Mg-La-Zn compound Mg2LaZn2 (I4/mmm, No. 139), -3% equibiaxial strain in (110), other strain components zero by r²SCAN+SOC => N(E) within ~0.2 eV of EF 0.796 states/eV per atom, E_strain 17.51 meV atom⁻¹, mean biaxial stress (tension positive) -4.316 GPa
SnHfSi2O8 (C2/m, No. 12) by PBEsol => static dielectric constant 16.1
CuTl3P2Te2 (P-4m2, No. 115) by PET-MAD-S 1.6 (machine-learned potential) => GH 19.68 GPa, Young's modulus E in the Hill approximation 52.13 GPa, elastic constant C11 80.51 GPa, elastic constant C12 25.79 GPa, elastic constant C13 42.21 GPa, elastic constant C33 64.79 GPa
molybdenum platinum selenide MoPtSe4 (P-6m2, No. 187) by PBEsol+DMFT => maximum PM-phase persistent d-shell moment 0.084 Bohr magnetons, maximum instantaneous local moment of a d shell 1.772 Bohr magnetons, effective mass enhancement 1.007
cadmium mercury zinc sulfide CdHg2Zn2S5 (R3m, No. 160), using the MgHg2Zn2S5 cell parameters by AM05 => calculated energy band gap 0.55 eV
barium silver arsenide Ba2AgAs (Fm-3m, No. 225) by r2SCAN => volume per atom 32.4 Å3/atom
Cu-Ga-Sn compound CuGaSn (F-43m, No. 216) by r2SCAN => ρ(300 K) 9.1 μΩ·cm
Al2PSb (C2/m), on the lattice of Ga2PSb by r2SCAN => N(E) within ~0.2 eV of EF 0.343 states/eV per atom, ⟨vF⟩ 9.037 10⁵ m/s
Pt-Ag-Au compound Pt2AgAu5 (I4/mmm, No. 139) by PBEsol => N(E) within ~0.4 eV of EF 0.445 states/eV per atom, maximum phonon frequency at Γ (simulation cell) 178.8 1/cm, alloy formation enthalpy from the Pm-3m parent compounds PtAg3 and PtAu3 -17.83 meV atom⁻¹
Ti2HfRh3 (P4/mmm) by SevenNet-l3i5 (machine-learned potential) => formation energy -0.82 eV atom⁻¹
Ca-Ag-Au-Ga compound Ca2AgAu5Ga4 (Immm, No. 71) by PET-MAD-S 1.6 (machine-learned potential) => volume per atom 19.4 Å3/atom
Mg-Zr-Hg compound Mg2Zr2Hg (I4/mmm, No. 139) by HSE12 => elastic constant C33 82.81 GPa, elastic constant C44 66.87 GPa, Voigt-Reuss-Hill Poisson ratio ν_VRH 0.321